First-principles data

non-spin-polarized r2SCAN+rVV10//rev-vdW-DF2 in VASP gives cyclo[CH2CH2CH2CH2CH2CH2]* + * → cyclo[CH2CH2CH2CH2CH2CH]* + H* over Mo(321) (remark: the same calculation in rev-vdW-DF2 missed its lab check; these minima needn't be the lowest) an activation barrier of the forward step, referenced to the local minimum just before the saddle point of 0.417 eV and a reverse activation barrier from the local minimum immediately after the transition state of 0.660 eV.

non-spin-polarized r2SCAN+rVV10//rev-vdW-DF2 gives the dissociation of adsorbed CH2CO into adsorbed CH2C and O on Rh(111) (remark: the same calculation in rev-vdW-DF2 missed its lab check; these minima needn't be the lowest) an activation barrier of the forward step, referenced to the local minimum just before the saddle point of 1.402 eV and a reverse activation barrier from the local minimum immediately after the transition state of 1.439 eV.